Formula, Symmetry, Theory, Average plasma frequency [eV]
cubic PtBe, Pm-3m, "r²SCAN+rVV10, from the Fermi surface", 6.87
trigonal Fe2N, P-3m1, "r²SCAN, from the Fermi surface", 1.98
TaNb2O3, P-62m, "r²SCAN, from the Fermi surface", 5.09
monoclinic Y5C2I8, C2/m, "r²SCAN+rVV10, from the Fermi surface", 1.43
trigonal Zr7P6Te2, P-3m1, "r²SCAN+rVV10, from the Fermi surface", 3.57
tetragonal HfTaHg5Te, P4/nmm, "r²SCAN+rVV10, from the Fermi surface", 3.18
Ta2NbSi, I-4, "r²SCAN, from the Fermi surface", 1.66
Fe2GaAl, I4/mmm, "r²SCAN, from the Fermi surface", 3.11
Ca2Pd8B2H, Cmmm, "r²SCAN+rVV10, from the Fermi surface", 4.11
monoclinic TaTe3, P2_1/m, "r²SCAN, from the Fermi surface", 3.50
hexagonal LiCaPb, P-6m2, "r²SCAN, from the Fermi surface", 2.60
tetragonal YNiBC, P4/nmm, "r²SCAN, from the Fermi surface", 3.37